compound & case & method & remark & result \\
\hline
Si(100)-(2×1):Cl with Cl–Si–Si–Cl dimers & surface Si atom (bonded to Cl and Si, and to 2 F of the adsorbate; level with the adsorbate-free surface's top heavy atom) beside reacted NF3 (split into N (on Si) and 3 × F (on Si)), areal coverage of 0.85 per square nanometer & PBEsol ΔSCF on r2SCAN+rVV10 geometries & other products may be lower & core-level Si 2p3/2 binding energy (from the vacuum level of the adsorbate-free surface, calibrated to one measured line) 107.95 eV; core-level Si 2p3/2 binding-energy shift (relative to the substrate's own line) 2.94 eV \\
a-SiO$_{2}$ (4.1 OH/nm²) & - & HSE06 ΔSCF on r2SCAN+rVV10 geometries & its lab check passed, but had no case like this; one small patch, and a learned potential made the glass; the surface is metastable, as it has a lower form & core-level Si 2p3/2 binding energy (interior line, about 5 Å deep, from the vacuum level, calibrated to one measured line) 108.91 eV; core-level O 1s binding energy (interior line, about 5 Å deep, from the vacuum level, calibrated to one measured line) 538.17 eV \\
clean NiSi(010) surface (indexed in Pnma with b as the shortest axis) & Si atom (bonded to 4 Cl, and to Si of the surface) of intact adsorbed SiCl4, areal coverage of 0.89 per square nanometer & r2SCAN ΔSCF on r2SCAN+rVV10 geometries & its lab check passed, but had no case like this; the thin slab distorts; the surface is metastable, as it has a lower form; at best metastable, as a reacted form is lower & core-level Si 2p3/2 binding energy (from the Fermi level, calibrated to one measured line) 101.96 eV; core-level Si 2p3/2 binding-energy shift (relative to the substrate's own line) 2.39 eV; initial-state part of the Si 2p3/2 shift (relative to the substrate's own line) 1.96 eV; final-state (screening) part of the Si 2p3/2 shift (relative to the substrate's own line) 0.43 eV \\